## Cu3Al (Pmmn), Al on the Cu site (Al_{Cu}), the 2b Cu site, with the a axis shorter than b
PBEsol + dilute-defect thermodynamics results
remark: not checked against measurements
effective formation energy at low temperature (stoichiometric crystal): 0.42 eV

## an isolated pair of neutral Ca and Rb atoms, lowest electronic state found, spin-unrestricted
scalar-relativistic r2SCAN results
expectation value of S² (2 Å apart): 0.80
expectation value of S² (2.2 Å apart): 0.86
expectation value of S² (2.4 Å apart): 0.89
expectation value of S² (2.6 Å apart): 0.91
expectation value of S² (2.8 Å apart): 0.92
expectation value of S² (3 Å apart): 0.93